Calculated properties

With PBEsol (partly with r²SCAN force constants) + T-matrix and Boltzmann transport, we obtain for Mg in an interstitial position (Mg$_\text{i}$) in GaInZnO$_4$ (space group R3m) (ordered model, q = +2, n$_{def}$ = 1×10²⁰ cm⁻³, without phonon-carrier scattering) (remark: the same calculation in r2SCAN missed its lab check on dopants that give free carriers; the defect's scattering is probably a little low; the real, disordered material conducts heat much less well) a mode-averaged phonon-defect scattering rate at ν = 0.5 THz of 0.036 ns⁻¹, a mode-averaged phonon-defect scattering rate at ν = 1 THz of 0.56 ns⁻¹ and a mode-averaged phonon-defect scattering rate at ν = 1.5 THz of 3.6 ns⁻¹. With PBEsol (partly with r²SCAN force constants) + T-matrix and Boltzmann transport, we obtain for a Pb-on-Si substitution (Pb$_\text{Si}$) in beta-Si$_3$N$_4$ (space group P6$_3$/m) (defect conc. 1E20/cm³, charge 0) (remark: the same calculation in r2SCAN missed its lab check; this method makes the pure crystal's conductivity far too high) a mode-averaged phonon-defect scattering rate at ν = 2 THz of 69 ns⁻¹, a mode-averaged phonon-defect scattering rate at ν = 3 THz of 600 ns⁻¹, a mode-averaged phonon-defect scattering rate at ν = 4 THz of 190 ns⁻¹, a mode-averaged phonon-defect scattering rate at ν = 6 THz of 150 ns⁻¹, a mode-averaged phonon-defect scattering rate at ν = 8 THz of 160 ns⁻¹ and a mode-averaged phonon-defect scattering rate at ν = 12 THz of 130 ns⁻¹. With PBEsol (partly with r²SCAN force constants) + T-matrix and Boltzmann transport, we obtain for an As-on-Mg substitution (As$_\text{Mg}$) in MgO (space group Fm$\bar{3}$m) (neutral charge state, 1 unpaired electron, defect concentration 1 × 10²⁰ cm⁻³) (remark: the same calculation in r2SCAN missed its lab check; leaves out scattering by the defect's spin or reorientation) a mode-averaged phonon-defect scattering rate at ν = 2 THz of 2.4 ns⁻¹, a mode-averaged phonon-defect scattering rate at ν = 3 THz of 53 ns⁻¹, a mode-averaged phonon-defect scattering rate at ν = 4 THz of 110 ns⁻¹, a mode-averaged phonon-defect scattering rate at ν = 6 THz of 140 ns⁻¹, a mode-averaged phonon-defect scattering rate at ν = 8 THz of 120 ns⁻¹ and a mode-averaged phonon-defect scattering rate at ν = 12 THz of 170 ns⁻¹. Calculations on interstitial Ni in wurtzite ZnO (space group P63mc) (charge +2, 2 unpaired electrons, no free-carrier scattering, 1e20 defects/cm³) with r²SCAN + T-matrix and Boltzmann transport (remark: this method missed its lab check on dopants that give free carriers; the defect's scattering is probably a little low; leaves out scattering by the defect's spin or reorientation; the longest shear waves are probably too slow) yield a mode-averaged phonon-defect scattering rate at ν = 0.5 THz of 0.058 ns⁻¹ and a mode-averaged phonon-defect scattering rate at ν = 1 THz of 0.95 ns⁻¹. Calculations on As on O's site in bixbyite In2O3 (space group Ia-3) (charge +3, As relaxed off the site, like an interstitial beside a vacancy, no free-carrier scattering, 1e20 defects/cm³) with HSE06 (partly with r²SCAN force constants) + T-matrix and Boltzmann transport (remark: the same calculation in r2SCAN missed its lab check on dopants that give free carriers; the defect's scattering is probably a little low) yield a mode-averaged phonon-defect scattering rate at ν = 0.5 THz of 0.34 ns⁻¹, a mode-averaged phonon-defect scattering rate at ν = 1 THz of 7.7 ns⁻¹, a mode-averaged phonon-defect scattering rate at ν = 1.5 THz of 110 ns⁻¹, a mode-averaged phonon-defect scattering rate at ν = 2 THz of 200 ns⁻¹, a mode-averaged phonon-defect scattering rate at ν = 3 THz of 190 ns⁻¹ and a mode-averaged phonon-defect scattering rate at ν = 4 THz of 180 ns⁻¹. Calculations on Pb on Ga's site in β-Ga2O3 (space group C2/m) (octahedral Ga site, charge +1, no free-carrier scattering, 1e20 defects/cm³) with r²SCAN + T-matrix and Boltzmann transport (remark: this method missed its lab check on dopants that give free carriers; the defect's scattering is probably a little low) yield a mode-averaged phonon-defect scattering rate at ν = 1.5 THz of 6.0 ns⁻¹, a mode-averaged phonon-defect scattering rate at ν = 2 THz of 64 ns⁻¹, a mode-averaged phonon-defect scattering rate at ν = 3 THz of 96 ns⁻¹, a mode-averaged phonon-defect scattering rate at ν = 4 THz of 69 ns⁻¹ and a mode-averaged phonon-defect scattering rate at ν = 6 THz of 67 ns⁻¹. Calculations on interstitial Mn in zinc-blende GaAs (space group F-43m) (charge +2, 5 unpaired electrons, no free-carrier scattering, 1e20 defects/cm³) with HSE06 (partly with r²SCAN force constants) + T-matrix and Boltzmann transport (remark: the same calculation in r2SCAN missed its lab check on dopants that give free carriers; the defect's scattering is probably a little low; leaves out scattering by the defect's spin or reorientation) yield a mode-averaged phonon-defect scattering rate at ν = 0.5 THz of 0.011 ns⁻¹, a mode-averaged phonon-defect scattering rate at ν = 1 THz of 0.26 ns⁻¹, a mode-averaged phonon-defect scattering rate at ν = 1.5 THz of 2.8 ns⁻¹, a mode-averaged phonon-defect scattering rate at ν = 2 THz of 29 ns⁻¹, a mode-averaged phonon-defect scattering rate at ν = 3 THz of 39 ns⁻¹ and a mode-averaged phonon-defect scattering rate at ν = 4 THz of 140 ns⁻¹. Calculations on a vanadium-on-Al substitution in alpha-Al$_2$O$_3$ (space group R$\bar{3}$c) (defect charge +2, concentration 1e20 cm⁻³, carrier-phonon scattering not included) with HSE06 (partly with r²SCAN force constants) + T-matrix and Boltzmann transport (remark: the same calculation in r2SCAN missed its lab check on dopants that give free carriers; the defect's scattering is probably a little low) yield a mode-averaged phonon-defect scattering rate at ν = 2 THz of 0.57 ns⁻¹, a mode-averaged phonon-defect scattering rate at ν = 3 THz of 3.7 ns⁻¹, a mode-averaged phonon-defect scattering rate at ν = 4 THz of 19 ns⁻¹, a mode-averaged phonon-defect scattering rate at ν = 6 THz of 190 ns⁻¹, a mode-averaged phonon-defect scattering rate at ν = 8 THz of 150 ns⁻¹ and a mode-averaged phonon-defect scattering rate at ν = 12 THz of 140 ns⁻¹. With HSE06 (partly with r²SCAN force constants) + T-matrix and Boltzmann transport, we obtain for a Cr-on-Ga substitution (Cr$_\text{Ga}$) in zincblende GaP (q = -1, S = 4/2, without phonon–carrier scattering, n$_{def}$ = 1×10²⁰ cm⁻³) (remark: the same calculation in r2SCAN missed its lab check on dopants that give free carriers; the defect's scattering is probably a little low; leaves out scattering by the defect's spin or reorientation; rough, as its electronic state depends on the k-points) a mode-averaged phonon-defect scattering rate at ν = 0.5 THz of 0.20 ns⁻¹, a mode-averaged phonon-defect scattering rate at ν = 1 THz of 5.6 ns⁻¹, a mode-averaged phonon-defect scattering rate at ν = 1.5 THz of 94 ns⁻¹, a mode-averaged phonon-defect scattering rate at ν = 2 THz of 120 ns⁻¹ and a mode-averaged phonon-defect scattering rate at ν = 3 THz of 66 ns⁻¹. With r²SCAN + T-matrix and Boltzmann transport, we obtain for a Nb-on-Si substitution (Nb$_\text{Si}$) in 4H-SiC (4H structure, k site of the Si sublattice, defect charge -1, 2 unpaired spins, 1E20 defects/cm3, scattering by free electrons and holes omitted) (remark: this method missed its lab check on dopants that give free carriers; the defect's scattering is probably a little low; leaves out scattering by the defect's spin or reorientation; rough, as its electronic state depends on the k-points) a mode-averaged phonon-defect scattering rate at ν = 2 THz of 1.0 ns⁻¹, a mode-averaged phonon-defect scattering rate at ν = 3 THz of 21 ns⁻¹, a mode-averaged phonon-defect scattering rate at ν = 4 THz of 220 ns⁻¹, a mode-averaged phonon-defect scattering rate at ν = 6 THz of 120 ns⁻¹, a mode-averaged phonon-defect scattering rate at ν = 8 THz of 87 ns⁻¹ and a mode-averaged phonon-defect scattering rate at ν = 12 THz of 89 ns⁻¹. With PBEsol (partly with r²SCAN force constants) + T-matrix and Boltzmann transport, we obtain for H on P's site in zinc-blende BP (space group F-43m) (charge -1, 1 unpaired electron, H relaxed off the site, no free-carrier scattering, 1e20 defects/cm³) (remark: the same calculation in r2SCAN missed its lab check on dopants that give free carriers; leaves out scattering by the defect's spin or reorientation; from a small supercell, whose images affect the defect strongly) a mode-averaged phonon-defect scattering rate at ν = 1.5 THz of 0.55 ns⁻¹, a mode-averaged phonon-defect scattering rate at ν = 2 THz of 1.9 ns⁻¹, a mode-averaged phonon-defect scattering rate at ν = 3 THz of 13 ns⁻¹, a mode-averaged phonon-defect scattering rate at ν = 4 THz of 69 ns⁻¹, a mode-averaged phonon-defect scattering rate at ν = 6 THz of 190 ns⁻¹ and a mode-averaged phonon-defect scattering rate at ν = 8 THz of 150 ns⁻¹. Calculations on C in an interstitial position (C$_\text{i}$) in ZB InP (defect charge +2, concentration 1e20 cm⁻³, carrier-phonon scattering not included) with HSE06 (partly with r²SCAN force constants) + T-matrix and Boltzmann transport (remark: the same calculation in r2SCAN missed its lab check on dopants that give free carriers; the defect's scattering is probably a little low; from a small supercell, whose images affect the defect strongly) yield a mode-averaged phonon-defect scattering rate at ν = 0.5 THz of 0.29 ns⁻¹, a mode-averaged phonon-defect scattering rate at ν = 1 THz of 21 ns⁻¹, a mode-averaged phonon-defect scattering rate at ν = 1.5 THz of 110 ns⁻¹, a mode-averaged phonon-defect scattering rate at ν = 2 THz of 64 ns⁻¹ and a mode-averaged phonon-defect scattering rate at ν = 3 THz of 72 ns⁻¹. With r²SCAN + T-matrix and Boltzmann transport, we obtain for an As-on-Hf substitution (As$_\text{Hf}$) in monoclinic HfO$_2$ (defect charge +1, concentration 1e20 cm⁻³, carrier-phonon scattering not included) (remark: this method missed its lab check on dopants that give free carriers; the defect's scattering is probably a little low; the host's anharmonic force constants fit less well than usual) a mode-averaged phonon-defect scattering rate at ν = 1.5 THz of 2.3 ns⁻¹, a mode-averaged phonon-defect scattering rate at ν = 2 THz of 9.0 ns⁻¹, a mode-averaged phonon-defect scattering rate at ν = 3 THz of 59 ns⁻¹, a mode-averaged phonon-defect scattering rate at ν = 4 THz of 72 ns⁻¹, a mode-averaged phonon-defect scattering rate at ν = 6 THz of 85 ns⁻¹ and a mode-averaged phonon-defect scattering rate at ν = 8 THz of 150 ns⁻¹. With HSE06 (partly with r²SCAN force constants) + T-matrix and Boltzmann transport, we obtain for P in an interstitial position (P$_\text{i}$) in c-BAs (defect charge +1, concentration 1e20 cm⁻³, carrier-phonon scattering not included) (remark: the same calculation in r2SCAN missed its lab check on dopants that give free carriers; from a small supercell, whose images affect the defect strongly) a mode-averaged phonon-defect scattering rate at ν = 1.5 THz of 38 ns⁻¹, a mode-averaged phonon-defect scattering rate at ν = 2 THz of 350 ns⁻¹, a mode-averaged phonon-defect scattering rate at ν = 3 THz of 51 ns⁻¹, a mode-averaged phonon-defect scattering rate at ν = 4 THz of 91 ns⁻¹, a mode-averaged phonon-defect scattering rate at ν = 6 THz of 85 ns⁻¹ and a mode-averaged phonon-defect scattering rate at ν = 8 THz of 76 ns⁻¹. Calculations on Ru in an interstitial position (Ru$_\text{i}$) in Si-I (neutral defect with 2 unpaired electrons, concentration 1 × 10²⁰ cm⁻³) with r²SCAN + T-matrix and Boltzmann transport (remark: this method missed its lab check; leaves out scattering by the defect's spin or reorientation) yield a mode-averaged phonon-defect scattering rate at ν = 1 THz of 0.43 ns⁻¹, a mode-averaged phonon-defect scattering rate at ν = 1.5 THz of 3.0 ns⁻¹, a mode-averaged phonon-defect scattering rate at ν = 2 THz of 16 ns⁻¹, a mode-averaged phonon-defect scattering rate at ν = 3 THz of 280 ns⁻¹, a mode-averaged phonon-defect scattering rate at ν = 4 THz of 120 ns⁻¹ and a mode-averaged phonon-defect scattering rate at ν = 6 THz of 87 ns⁻¹.